Simulation summary

the reaction hfac* + O* → CF3C(O)CC(CF3)O* + OH* on Ru(0001) (hfac: hexafluoroacetylacetonate) was studied in RPBE//rev-vdW-DF2 (remark: not checked against measurements), where its energy of reaction with all species adsorbed separately equals 0.54 eV.
the reaction MoO(C2H4)Cl2* → MoOCl2* + C2H4* on Mo(110) was studied in RPBE//rev-vdW-DF2 (remark: this method puts whole depositions too far uphill), where its energy of reaction with all species adsorbed separately equals -0.35 eV.